Simulation summary

The band of the skeletal bend at N bonded to two C and Hf (mixed with the skeletal bend at Hf bonded to five N; the lower in wavenumber of 2 such; one mode per cell) at the reacting site after the step N-H* + Hf(NEtMe)4 → N-Hf(NEtMe)3* + HNEtMe on (101)-oriented alpha-cristobalite SiO₂ with 4.9 surface NH₂ sites per nm² (in-plane cell area of 1.6 nm²) was studied in r2SCAN+rVV10 (remark: not checked against measurements; one of several forms of this termination; the product may have lower forms; less sure, as it couples to atoms that were held), where its infrared intensity (per cell, field normal to the surface) equals 9.0 km/mol.
Within HSE06+rVV10 on r2SCAN+rVV10 geometries, one Fe atom on free-standing monolayer 1T-PtS2 with one S vacancy in the upper face (remark: not checked against measurements; assumes that the spin changes freely) is found to have a barrier to pass through the sheet from where it lands (from above) of 2.07 eV and a barrier to pass through the sheet from where it lands (from below) of 1.68 eV.
HF on clean In₀.₅Ga₀.₅As(110) (molecular adsorption, coverage 0.69 nm⁻²) was studied in RPBE-D3//r2SCAN+rVV10 (remark: the same calculation in r2SCAN+rVV10 missed its lab check; the alloy is an ordered stand-in), where its adsorption energy (negative if bound) equals -0.44 eV.
Within rev-vdW-DF2 on r2SCAN+rVV10 geometries, individual Sn atom on a free-standing 1H-MoTe₂ monolayer in which O occupies one Te site of the upper Te plane (remark: the same calculation in r2SCAN+rVV10 missed its lab check) is found to have a binding energy (at its deepest site, against the free atom, positive if bound) of 1.56 eV, an energy relative to the free atom (at the transition state for passing through) of 0.75 eV, an energy relative to an adatom on the pristine sheet (at its deepest site) of -0.39 eV and an energy relative to an adatom on the pristine sheet (at the transition state for passing through) of 1.93 eV.
Within rev-vdW-DF2//r2SCAN+rVV10, the reaction Hf(NEtMe)4 → HfC12H32N4(H)* (in which the surface's O-H bond parts, with what it took from the surface in brackets; Hf(NEtMe)4 = tetrakis(ethylmethylamido)hafnium) at a full inhibitor layer of butylphosphonic acid (bound by BuPO3H2 + OH* → PC4H10O3* + H2O; 3.3 per nm²), less one molecule per cell, on a-HfO₂ with a surface OH coverage of 6.7 per nm² (A = 1.19 nm² per cell) (remark: not checked against measurements; from a constrained structure, not a true saddle; one patch of a glass that a learned potential made) is found to have a transition-state energy (relative to the separated reactants) of -1.14 eV and a shift of the transition-state energy by the inhibitor (inhibited less uninhibited surface, each at its best site) of 0.08 eV.
HCN(ads) → CH(ads) + N(ads) on Al-terminated RuAl(100) was studied in r2SCAN+rVV10//rev-vdW-DF2 (remark: the same calculation in rev-vdW-DF2 missed its lab check), where its activation barrier from the adsorbed reactant equals 1.76 eV and its energy of the transition state relative to the gas-phase reactant equals 0.11 eV.
Within transition-state theory on optB88-vdW//r2SCAN+rVV10 (no better than guessing on published processes), the initial uptake of bis(acetylacetonato)dicarbonylruthenium after the inhibitor (dimethylamino)trimethylsilane (100 Pa; a full layer wherever it stays) on bare ruthenium(0001) versus amorphous SiO₂, OH coverage 4.1 nm⁻² (at 10 Pa precursor) (remark: r2SCAN+rVV10 missed its lab check on sticking probabilities; first steps on ideal surfaces, not a film's selectivity; one patch of a glass that a learned potential made; the slab has a lower form; this approach missed its lab check on selectivity; uptake on Ru(0001) is rough; uptake on SiO2 is rough) is found to have a log10 of the uptake rate on Ru(0001) over that on SiO2 (150 °C) of 28.8.
Within scalar-relativistic r2SCAN, an isolated neutral Ti–Sr atom pair (lowest electronic state found, unrestricted calculation) (remark: spin-contaminated, so the true ground state's may differ) is found to have a net number of unpaired spins (2.2 Å apart) of 4, a net number of unpaired spins (2.4 Å apart) of 4 and a net number of unpaired spins (2.6 Å apart) of 4.
Diffusion of O-site Cl via O vacancies in bixbyite In₂O₃ (path: the lowest for long-range travel, charge +3) was studied in DFT-HSE06 (remark: not checked against measurements), where its migration barrier equals 2.06 eV.
a vacancy of W in free-standing monolayer WSSe (Janus 2H) was studied in dielectric-dependent range-separated hybrid r2SCAN, where its most stable charge with Fermi level in mid gap equals 0.00 e, its highest stable charge equals 1 e and its lowest stable charge equals -2 e.
wurtzite GaN with Zn on 6.25% of the cation sites and compensating vacancies on 2.08% of the N sites (stress-free, one quasi-random Ga45Zn3N47 cell, uniform polarization reversal through the layered hexagonal structure) was studied in DFT (LDA) (remark: not checked against measurements), where its switching barrier equals 438.1 meV per formula unit and its energy of the reversed state relative to the start, with the dopants left in place equals 11.2 meV per formula unit.
Within LAK on r2SCAN geometries, an O atom (bonded to 1 In and 2 Ga; 3.72 Å from the defect) at interstitial H (charge -1; as H on metal; nearest metals Zn at 1.7 Å, Zn at 1.8 Å, In at 2.1 Å, In at 3.1 Å and In at 3.3 Å) in amorphous In-Ga-Zn oxide (In:Ga:Zn = 2:1:1) (remark: such values missed their lab check; a learned potential made the glass; usually not the lowest form at this charge) is found to have a quadrupole coupling C_Q of ¹⁷O of 4.02 MHz.
Within ωB97M-V//ωB97X-D3(BJ), dissociative ionization of gas-phase InClBr₂ by electron impact to give InClBr⁺ + Br + 2e⁻ (remark: not checked against measurements) is found to have a thermochemical threshold energy at 0 K of 11.05 eV.
Within BEEF-vdW on rescaled rev-vdW-DF2 geometries, Ta_Ti in TiSi₂(111) (C54 phase, Si-terminated, site depth 1.0 Å) (lattice parameters a < b < c) (remark: the same calculation in rev-vdW-DF2 missed its lab check on pure metals; the clean surface is partly reconstructed) is found to have a substitution energy (Ta taken from solid Ta, Ti returned to solid Ti) of 0.46 eV and a segregation energy (from the like site 4.7 Å deep, negative if this site is favored) of 0.20 eV.
Within CCSD(T)-corrected RPA+rSE//r2SCAN+rVV10, SiH₄ at the mono-H-terminated Si(110) surface, one H per topmost Si (molecular adsorption, coverage 0.80 nm⁻²) (remark: not checked against measurements) is found to have an adsorption energy (negative if bound) of -0.15 eV.
cyclo[C(CHCH₂)CH(O)CHCHCHCH](ads) on Ru(101̄5) was studied in rev-vdW-DF2, where its net Bader charge on the adsorbate equals -0.87 e, its work function change on adsorption (one adsorbate per 1.35 nm²) equals -0.52 eV and its highest harmonic wavenumber of the adsorbate equals 3089 cm-1.